DFT results

| crystal | case | theory | remark | log10 of the rate constant of the reaction from the adsorbed state in s⁻¹ (250 °C) |
|---|---|---|---|---|
| methylated amorphous SiO2 (a model of SiOCH), with 2.8 Si-CH3 and 1.4 OH per nm² | reaction SiMe3(NHSiMe3) → hmds* + H* (by N-H scission, opening one of the surface's Si-O bonds; SiMe3(NHSiMe3) = hexamethyldisilazane), 1.45 nm² cell, gas at 10 Pa | transition-state theory on HSE06-D3(BJ)//r2SCAN+rVV10 | r2SCAN+rVV10 missed its lab check on sticking probabilities; a higher saddle may lie on the way; one patch of a glass that a learned potential made; the saddle may be that of another motion; the slab may have a lower form; with estimated vibrations | -8.5 |